First-principles data

With DFT-PBEsol, we obtain for CsRbTeSe (space group P3m1) (remark: without LO-TO splitting) an ω_max(Γ) of 211 cm-1. With DFT-HSE06, we obtain for HfZrW2Ge2 (space group I4mm) (remark: without LO-TO splitting) an ω_max(Γ) of 260 cm-1. With rVV10, we obtain for SnBr2I2 (space group C2/c, no. 15) (pressure: 4.5 GPa) a lowest optical phonon frequency at Γ (imaginary shown as negative) of 32.65 cm-1. With TPSS, we obtain for CsKTlTaSe4 (space group I222) a theoretical VBM–CBM gap of 2.39 eV. With HISS, we obtain for Cu2InAlS4 (space group I-42m) a theoretical smallest valence-to-conduction band gap at the same k-point of 2.439 eV, a directionally averaged hole effective mass (harmonic mean) of 0.569 m₀, a modulus of rigidity (Hill average) of 33.62 GPa, an E_Hill of 88.41 GPa, an elastic stiffness c11 of 109.9 GPa and an elastic stiffness c12 of 71.68 GPa. Calculations on Ruddlesden–Popper Sr4Ti3O10 ((110)-plane biaxial strain: +1.6%, cell clamped out of plane) with DFT-PBEsol (remark: without LO-TO splitting) yield an ω_max(Γ) of 686 cm-1. Calculations on Bi3O4I (space group P4/mmm, no. 123) with r2SCAN+D4 yield a static dielectric constant of 39.5. With HISS, we obtain for Sr4ZnAu (space group P4/mmm, no. 123) a theoretical VBM–CBM gap of 0.00 eV. Calculations on Li3Zn (space group P4/mmm) with DFT (LDA) yield a formation energy of -0.07 eV atom⁻¹. With DFT-PBEsol, we obtain for LiCd2GaS4 (space group I-42m) (-3% biaxial strain in the (001) plane) a theoretical smallest valence-to-conduction band gap at the same k-point of 1.891 eV. With SG4, we obtain for Sr2PtO4 (space group Cmmm, no. 65) a me* of 1.84 m₀. With LDA (VWN), we obtain for PtIr2Cu3 (space group P-6m2, no. 187) (in the unit cell of PtNi2Cu3) an electronic DOS in a window of about ±0.2 eV centered on the Fermi energy of 0.969 states/eV per atom. With PBEsol+D3, we obtain for calcium fluoride (CaF2) (space group Pnma, no. 62) a formation energy of -4.27 eV atom⁻¹. As measured, CaF2 (Fm-3m) has a formation enthalpy of -1228 kJ/mol (298 K). With DFT-HSE06, we obtain for ZnAlBTe4 (space group I-4, no. 82) (remark: doubtful) a directionally averaged hole effective mass (harmonic mean) of 0.489 m₀. With DFT-PBEsol, we obtain for GeTiO4 (space group Cc) (-1% biaxial strain in the (100) plane) a volume of 20.8 Å³ per atom. Calculations on Sr2Sb2O2S3 (space group C2/m, no. 12) with PBEsol+D3 yield a me* of 0.36 m₀.